DFT results

ωB97X-D3(BJ) gives gaseous MoCl3(OiPr)⁻ (quartet, anion of: trichloro(isopropoxo)molybdenum) a shortest central atom–ligand distance d(Mo–Cl) of 2.327 Å, a longest centre–ligand distance r_max(Mo–Cl) of 2.405 Å, a Mo-O internuclear distance of 1.897 Å, a smallest Cl–Mo–Cl bond angle of 97 degrees, a maximum Cl–Mo–Cl valence angle of 148 degrees and a minimum Cl-Mo-O angle of 96 degrees.
DFT (r2SCAN) gives V_O defect in the interface region of a-HfO2 on a-In3GaZn2O8 (0.5 Å into the amorphous In3GaZn2O8 from interface 2, total charge +1, reaction: H in the O vacancy → the vacancy + H on a nearby anion) (remark: one path at one site in one model; may include a change elsewhere in the stack; the products have a lower arrangement; not checked against measurements) a back-reaction barrier, E_b,rev of 0.33 eV and an energy of the final state relative to the initial state of 1.06 eV.
ωB97X-D3(BJ) predicts that the transition state of the gas-phase reaction Ru(chd)(CO)2 + C6H5OH → RuH(OC6H5)(chd)(CO)2 (singlet path; second reactant: a molecular model of a phenolic hydroxyl; surface modeled: an oxidised carbon mask, or a resist; chd: 1,3-cyclohexadiene) has an absolute value of the imaginary frequency of 1159 1/cm and a Hirshfeld fragment charge (first reactant) of 0.26 e.
RPBE//rev-vdW-DF2 gives CH3CH(CH3)NC* + O* -> CH3CH(CH2)NC* + OH* on Ni (111) (remark: not checked against measurements) a reaction energy with each species adsorbed separately of 1.01 eV.
PBE0-D3(BJ)//ωB97X-D3(BJ) predicts that gaseous PHCl (name: chlorohydridophosphorus) (remark: not checked against measurements) has a first vertical ionization energy of 9.33 eV, an adiabatic ionization energy of 9.21 eV, a vertical electron affinity (VEA) of 1.19 eV, an adiabatic EA of 1.34 eV and a vertical electron detachment energy of the anion of 1.46 eV.
DFT (LDA) gives the perovskite phase of LaAlO3 ((110) film at -2% biaxial strain, space group Imma, pseudocubic axes a ≤ b) (remark: not checked against measurements) an a-axis lattice constant of 3.738 Å, a b-axis length of 3.738 Å, a cell length c of 3.673 Å, a volume per f.u. of 51.31 Å3, a mean interoctahedral B–X–B bond angle of 169.3 degrees and a greatest deviation of any interaxial angle from 90° of 2.0 degrees.
ωB97M(2)//PBE0-D3(BJ) predicts that the gas-phase reaction GeCl3(OEt) → GeCl3(OH) + C2H4 (remark: not checked against measurements) has an enthalpy of activation at 298 K (one step) of 244.5 kJ mol⁻¹.
r2SCAN+rVV10 gives the etch step (*Si)SiBr3 + HBr(g) → *SiH + SiBr4(g) (HBr breaking the last Si-Si back bond; once the site has reacted with 2 HBr) on Si(100)(2×1) with two H atoms per dimer (one on each Si) (computational cell spanning 1.18 nm² in the surface plane) (remark: may include the relief of strain in an etched pit) a ZPE correction to the reaction energy (separated reactants → separated products) of 0.06 eV.
RPBE//r2SCAN+rVV10 predicts that the etch step *AlCl + *Cl → AlCl2(g) (the Al is an adatom, and takes Cl from the terrace) on (110) RuAl with 4.0 Cl nm⁻² on its terrace (simulation cell with a 1.00 nm² cross-section parallel to the surface) (remark: not checked against measurements; its electronic state is in doubt; r2SCAN+rVV10's magnetism here may be an artefact; the open-shell product is less sure) has an overall activation energy with desorption included, taken as the largest climb from any state to a later one of 2.71 eV.
PBE0-D3(BJ)/SMD//B3LYP-D4 predicts that the aqueous cleavage of the Si-O bond of Si(CH2SiH3)(OH)2-OSiH3 (a cluster model of a low-k film or a silane's monolayer) by HF (3 additional explicit water molecules, 1 M etchant, associative mechanism) (remark: this method missed its lab check) has a Gibbs energy change ΔG for forming the prereaction complex from the separated reactants at 25 °C of 15.3 kJ mol⁻¹, a Gibbs activation energy ΔG‡ of TS1 measured from the separate reactants (2 H transfers with formation of the Si-F bond, 25 °C) of 62.0 kJ mol⁻¹, a Gibbs free energy of the first intermediate (adduct) relative to the separated reactants at 25 °C of 61.5 kJ mol⁻¹, a Gibbs free energy of the second intermediate (adduct) relative to the separated reactants at 25 °C of 49.2 kJ mol⁻¹ and a ΔG of the product complex vs. separated reactants (25 °C) of 10.7 kJ mol⁻¹.
ωB97M-V without VV10//ωB97X-D3(BJ) predicts that gaseous TaF2Cl2 (name: dichlorodifluorotantalum) has a magnitude of the dipole moment of 0.39 D.
DFT (r2SCAN) predicts that B-doped wurtzite AlN with B on 8.33% of cation sites (biaxially strained (-1%) (0001) film, single Al44B4N48 SQS, coherent polarization reversal through the layered hexagonal phase) (remark: not checked against measurements) has a transition-state energy for polarization switching, relative to the initial polar state of 459.7 meV per formula unit and a ΔE between final and initial polarization states, E_final − E_initial, with dopants kept on their original sites of 0.0 meV per formula unit.
scalar-relativistic r2SCAN gives the isolated neutral Se–Pd diatomic system (zero of energy at infinitely separated atoms, lowest electronic state obtained) (remark: not checked against measurements) an interatomic potential at 0.8 Å of 453.4 eV, an interatomic potential at 0.9 Å of 282.9 eV, an interatomic potential at 1 Å of 174.2 eV, an interatomic potential at 1.1 Å of 106.5 eV, an interatomic potential at 1.2 Å of 64.96 eV and an interatomic potential at 1.3 Å of 39.28 eV.
r2SCAN + Landauer transport predicts that Al at the Σ3(111)[1-10] coherent twin boundary in fcc Ir (substitutional solute on the Ir site, 5.21 atoms nm⁻²) (remark: this method missed its lab check on pure metals' clean boundaries; may not be converged) has a RA_doped − RA_clean of 0.554 fΩ m², an area-normalized resistance of 0.652 fΩ m², a mean electron reflection probability of 55.3 % and an areal Landauer conductance of 0.8476 ×10¹⁵ S/m².
r2SCAN molecular dynamics predicts that a struck O lattice atom in HfO2 (hafnium oxide) (baddeleyite structure, monoclinic angle β = 99°, a < b < c, 0 K, cell size 192 atoms, knock-on atom 4-coordinated by hafnium, initial momentum tilted about 3° from [-100] and 43° from one of its outward bond vectors, recoil axis offset 1.2 Å from the oxygen atom 2.2 Å ahead) has a maximum PKA displacement at a recoil energy of 11.9 eV of 1.68 Å, a maximum PKA displacement at a recoil energy of 14.3 eV of 1.99 Å, a maximum PKA displacement at a recoil energy of 17.2 eV of 2.44 Å and a maximum PKA displacement at a recoil energy of 18.8 eV of 2.92 Å.
hybrid DFT (HSE06) gives a missing O atom in C-type yttrium oxide (charge +1, spin 1/2, about C1 symmetry, nucleus: Y with 5 O at 2.16 to 2.29 Å, 3.71 Å from the atom with the most spin) (remark: hardly checked against measurements for such a metal; the orbital term is left out, and may be large; the isotropic part lacks core polarization) a ⁸⁹Y HFC principal value (smallest in magnitude) of -19.0 MHz, an intermediate-magnitude principal value of the ⁸⁹Y hyperfine tensor of -19.2 MHz and a ⁸⁹Y HFC principal value (largest in magnitude) of -31.6 MHz.